{"formula": "Cd₄S₃Se", "sg": "Pm", "xc": "GLLB-SC", "mean electron mass [electron masses]": 0.15}
{"formula": "Ta3Ti2C5", "sg": "C2/m", "case": "+1.5% uniaxial strain along [010], other dimensions held", "xc": "r2SCAN", "mean distance to the nearest neighbour [Å]": 2.186, "shortest distance from Ta to its first shell of neighbours [Å]": 2.190, "longest distance from Ta to its first shell of neighbours [Å]": 2.245}
{"formula": "Mg₃Cu₃As₄", "sg": "P-43m", "xc": "PBE", "density of states within about 0.2 eV of the Fermi level [states/eV per atom]": 0.503}
{"formula": "LiF", "sg": "Fm-3m", "xc": "r2SCAN", "melting point [K]": 1178, "experimental value": "melting point = 842 °C (rocksalt)"}
{"formula": "K4ZnBiAs", "sg": "R3m", "case": "+1% biaxial strain in the (10-10) plane, other dimensions held", "xc": "HSE06@PBE", "computed band gap [eV]": 0.9}
{"formula": "ZrTi2VSi4", "sg": "Pmmm", "case": "at 5 GPa", "xc": "PBEsol", "longest distance from Ti to its first shell of neighbours [Å]": 2.907, "change in volume [%]": -3.217}
{"formula": "niobium(V) oxide", "sg": "Cmmm", "case": "-1.2% uniaxial strain along [100]", "xc": "SevenNet-l3i5 (machine-learned potential)", "energy relative to the unstrained cell [meV/atom]": 1.181, "uniaxial stress, positive in tension [GPa]": -2.156}
{"formula": "Ga₄TeSe₂S", "sg": "P3m1", "xc": "PBE+D3(BJ)", "energy of formation [eV per atom]": -0.5}